First-principles data

- Hg3Be5S5Se3 (P3m1): LDA (remark: doubtful: it includes the strain energy of another functional's geometry) formation energy -0.6 eV atom⁻¹
- Sn4GeSe6 (C2/m): PBEsol DOS near EF (about ±0.4 eV) 0.395 states/eV per atom, isotropic shear modulus μ (Hill approximation) 20.72 GPa, Young's modulus (Voigt–Reuss–Hill average) 54.04 GPa, maximum phonon frequency at Γ (simulation cell) 166.4 1/cm, mixing energy relative to Sn5Se6 and Ge5Se6 in the C2/m structure 4.558 meV per atom, VRH Poisson's ratio 0.304